r2SCAN and HSE06 predicts that Na6CoSe4 [P63mc] has a strongest infrared line wavenumber of 132 1/cm, an integrated molar absorption coefficient of the strongest IR band of 424 km/mol, a total IR intensity of 1554 km/mol and a highest LO frequency of the IR-active modes of 249 1/cm.

DFT (r2SCAN) gives Y6TeO12 [R-3] a strongest infrared line wavenumber of 391 1/cm, an integrated molar absorption coefficient of the strongest IR band of 4084 km/mol, a total IR intensity of 15620 km/mol and a highest LO frequency of the IR-active modes of 693 1/cm.

DFT (r2SCAN) predicts that PtCa2O4 [Pbam, orthorhombic] has a strongest infrared line wavenumber of 459 1/cm, an integrated molar absorption coefficient of the strongest IR band of 1449 km/mol, a total IR intensity of 4173 km/mol and a highest LO frequency of the IR-active modes of 630 1/cm.

r2SCAN+rVV10 and r2SCAN predicts that BaAu2GeS4 [I222] has a strongest infrared line wavenumber of 368 1/cm, an integrated molar absorption coefficient of the strongest IR band of 325 km/mol, a total IR intensity of 1526 km/mol and a highest LO frequency of the IR-active modes of 388 1/cm.

r2SCAN+rVV10 and r2SCAN predicts that MoWTeSe3 [P-6m2, hexagonal] has a strongest infrared line wavenumber of 242 1/cm, an integrated molar absorption coefficient of the strongest IR band of 138 km/mol, a total IR intensity of 228 km/mol and a highest LO frequency of the IR-active modes of 350 1/cm.

DFT (r2SCAN) gives BiGaNi2Ti2 [I-42d, tetragonal] a strongest infrared line wavenumber of 286 1/cm, an integrated molar absorption coefficient of the strongest IR band of 836 km/mol, a total IR intensity of 2576 km/mol and a highest LO frequency of the IR-active modes of 307 1/cm.

DFT (r2SCAN) gives AlGaZnS4 [I-4, tetragonal] a strongest infrared line wavenumber of 425 1/cm, an integrated molar absorption coefficient of the strongest IR band of 916 km/mol, a total IR intensity of 2512 km/mol and a highest LO frequency of the IR-active modes of 481 1/cm.

DFT (r2SCAN) predicts that Ta2O5 [C2/m, monoclinic] has a strongest infrared line wavenumber of 595 1/cm, an integrated molar absorption coefficient of the strongest IR band of 3935 km/mol, a total IR intensity of 14801 km/mol and a highest LO frequency of the IR-active modes of 1008 1/cm.